With r2SCAN with HSE06 band edges, we obtain for Ga3Hf on amorphous SiO2 (remark: a learned potential made the glass; doubtful) a hole barrier of 4.85 eV.